DFT results

We ran r2SCAN on Y3IrPd2 (Cmmm) and found that its plasma frequency is 5.13 eV, its rms Fermi velocity is 6.40 ×10⁵ m/s, its resistivity times mean free path is 12.4 ×10⁻¹⁶ Ω m², its lowest plasma frequency is 4.98 eV, its highest plasma frequency is 5.37 eV and its resistivity times mean free path along best axis is 11.4 ×10⁻¹⁶ Ω m². We ran r2SCAN+U+rVV10 on VS2F5 (P1) and found that its plasma frequency is 2.42 eV, its rms Fermi velocity is 2.78 ×10⁵ m/s, its resistivity times mean free path is 53.0 ×10⁻¹⁶ Ω m², its lowest plasma frequency is 0.06 eV, its highest plasma frequency is 4.18 eV and its resistivity times mean free path along best axis is 18.6 ×10⁻¹⁶ Ω m². We ran r2SCAN on Ti6PdIn (Pm-3) and found that its plasma frequency is 2.00 eV, its rms Fermi velocity is 1.63 ×10⁵ m/s and its resistivity times mean free path is 21.5 ×10⁻¹⁶ Ω m². We ran r2SCAN on YRh6Sb4 (P-6m2) and found that its plasma frequency is 2.39 eV, its rms Fermi velocity is 2.82 ×10⁵ m/s, its resistivity times mean free path is 27.3 ×10⁻¹⁶ Ω m², its lowest plasma frequency is 2.20 eV, its highest plasma frequency is 2.73 eV and its resistivity times mean free path along best axis is 22.6 ×10⁻¹⁶ Ω m². When Ti5AuAl2 (I4/mmm) is calculated with r2SCAN, the plasma frequency is 2.79 eV, the rms Fermi velocity is 2.77 ×10⁵ m/s, the resistivity times mean free path is 18.9 ×10⁻¹⁶ Ω m², the lowest plasma frequency is 1.28 eV, the highest plasma frequency is 3.30 eV and the resistivity times mean free path along best axis is 13.8 ×10⁻¹⁶ Ω m². We ran r2SCAN on Ba6H8S (R-3) and found that its plasma frequency is 0.87 eV, its rms Fermi velocity is 2.66 ×10⁵ m/s, its resistivity times mean free path is 184 ×10⁻¹⁶ Ω m², its lowest plasma frequency is 0.23 eV, its highest plasma frequency is 1.06 eV and its resistivity times mean free path along best axis is 128 ×10⁻¹⁶ Ω m². We ran r2SCAN+rVV10 on Th4GeTe4 (C2/m) and found that its plasma frequency is 2.25 eV, its rms Fermi velocity is 3.84 ×10⁵ m/s, its resistivity times mean free path is 40.5 ×10⁻¹⁶ Ω m², its lowest plasma frequency is 1.16 eV, its highest plasma frequency is 3.00 eV and its resistivity times mean free path along best axis is 25.7 ×10⁻¹⁶ Ω m². We ran r2SCAN on La3Al2Si2 (C2/m) and found that its plasma frequency is 2.54 eV, its rms Fermi velocity is 3.43 ×10⁵ m/s, its resistivity times mean free path is 28.9 ×10⁻¹⁶ Ω m², its lowest plasma frequency is 2.26 eV, its highest plasma frequency is 2.96 eV and its resistivity times mean free path along best axis is 23.1 ×10⁻¹⁶ Ω m². When PuIrSn (P-62m) is calculated with r2SCAN, the plasma frequency is 1.11 eV, the rms Fermi velocity is 1.21 ×10⁵ m/s, the resistivity times mean free path is 64.6 ×10⁻¹⁶ Ω m², the lowest plasma frequency is 0.70 eV, the highest plasma frequency is 1.65 eV and the resistivity times mean free path along best axis is 36.6 ×10⁻¹⁶ Ω m². When LaRu3B2 (P6/mmm) is calculated with r2SCAN, the plasma frequency is 4.52 eV, the rms Fermi velocity is 4.13 ×10⁵ m/s, the resistivity times mean free path is 10.7 ×10⁻¹⁶ Ω m², the lowest plasma frequency is 4.18 eV, the highest plasma frequency is 5.12 eV and the resistivity times mean free path along best axis is 8.87 ×10⁻¹⁶ Ω m². When NbCuGe (Pnma) is calculated with r2SCAN, the plasma frequency is 1.79 eV, the rms Fermi velocity is 4.59 ×10⁵ m/s, the resistivity times mean free path is 73.6 ×10⁻¹⁶ Ω m², the lowest plasma frequency is 1.66 eV, the highest plasma frequency is 1.97 eV and the resistivity times mean free path along best axis is 63.3 ×10⁻¹⁶ Ω m². We ran r2SCAN on Ag2ScSn3Se6 (C2/m) and found that its plasma frequency is 2.34 eV, its rms Fermi velocity is 4.88 ×10⁵ m/s, its resistivity times mean free path is 46.9 ×10⁻¹⁶ Ω m², its lowest plasma frequency is 2.12 eV, its highest plasma frequency is 2.60 eV and its resistivity times mean free path along best axis is 36.9 ×10⁻¹⁶ Ω m².